Simulation summary

SrIrFeB2 (space group I-4m2)
functional: DFT-PBEsol
lowest optical-branch frequency at the BZ center (negative for an imaginary mode): 98.73 cm⁻¹

Ba2MgAu (space group Amm2)
functional: MACE-MPA-0 (machine-learned potential)
mean atomic volume: 38.0 Å3/atom

AcLuS3 (space group Cmcm)
functional: hybrid DFT (HSE06)
heat of formation: -2.39 eV per atom

CrB-type NiB, uniaxial strain ε = -4.5% along [010]
functional: DFT (r2SCAN)
electronic density of states near the Fermi level (within about 0.2 eV): 0.300 states/eV per atom
average Fermi velocity: 4.548 10⁵ m/s
strain energy: 22.53 meV atom⁻¹
axial stress under uniaxial loading (tensile positive): -20.98 GPa

MgZn2O3 (space group P3m1), pressure: 10 GPa
functional: DFT-PBEsol
lowest optical-branch frequency at the BZ center (negative for an imaginary mode): 69.20 cm⁻¹
average lattice thermal conductivity at 300 K: 30.95 W/m·K
lattice thermal conductivity perpendicular to the c axis at 300 K: 33.71 W/m·K
κL along the c axis at 300 K: 25.43 W/m·K
isotopically pure lattice thermal conductivity κ_pure at 300 K, averaged over x, y and z: 33.32 W/m·K

ZrTi2CdIn2 (space group I4/mmm)
functional: PET-OMat-S (machine-learned potential)
bulk modulus: 89 GPa

WNiGa (space group P-62m)
functional: DFT (r2SCAN)
ρ_calc: 12.95 g/cc
average nearest-neighbor distance: 2.425 Å
lattice constant a: 6.176 Å
lattice parameter c: 3.637 Å
mean bond length between the W site and its 11 nearest neighbours: 2.725 Å

V2Pd (space group Fd-3m)
functional: PET-OMat-S (machine-learned potential)
θD from elastic constants: 402.8 K

Ta2WMoC4 (space group P3m1), at the lattice parameters of Ta2WMoN4
functional: DFT-PBEsol
electronic density of states near the Fermi level (within about 0.2 eV): 0.599 states/eV per atom

Ti2VAu (space group P42/mmc)
functional: WC
electronic density of states near the Fermi level (within about 0.2 eV): 0.822 states/eV per atom

CdMg3O4 (space group R-3m)
functional: DFT (r2SCAN)
theoretical min. direct gap: 3.056 eV

K3CdH5 (space group I4/mcm)
functional: MACE-MPA-0 (machine-learned potential)
mean atomic volume: 19.3 Å3/atom